Computed values

orthorhombic Au₂TiZn₂ (Cmcm) was studied in vdW-DF-cx, where its calculated band gap equals 0.00 eV.

Within rigid-ion Morse (force field), hexagonal O₄SiTi (P6₃mc) is found to have a volume of 20.0 A^3/atom.

Within GAM, a (010) slab of orthorhombic CFe₂ (Pbcm) (9.7 Å thin film) is found to have an electronic DOS in a window of about ±0.2 eV centered on the Fermi energy of 0.631 states/eV per atom, a spin polarization P close to the Fermi level of -37.27 % and a maximum local spin moment of 3.057 μ_B.

Ni substituting for Cu in chalcopyrite CuAlSe2 (I-42d) (10% Ni) was studied in HSE06, where its cell parameter a equals 5.650 Å, its c-axis lattice parameter equals 10.99 Å, its average distance from the impurity site to the 4 nearest atoms equals 2.439 Å and its atomic volume change ΔΩ/Ω_0 equals 0.015 %.

The V_{O}⁰ defect (1-fold site) in tetragonal GeNa₂O₅Ti (P4/nmm) (36 atoms/cell) was studied in PBEsol, where its calculated largest energy gap near the Fermi level equals 2.361 eV and its calculated ε(lowest unoccupied) − ε(highest occupied) equals 0.776 eV.

Within vdW-DF2, a (101) slab of tetragonal CuNi₂ (I4₁/amd) (10.3 Å thin film) is found to have an electronic DOS in a window of about ±0.2 eV centered on the Fermi energy of 1.260 states/eV per atom, a spin polarization P close to the Fermi level of -68.14 % and a maximum local spin moment of 0.670 μ_B.

Co4Fe3Ni (P-6m2) was studied in SevenNet-l3i5 (machine-learned potential), where its compression modulus equals 183 GPa.

Within HSE06+D3(BJ), Cu2HfSe3 (P21/m) is found to have a calculated band gap of 1.13 eV.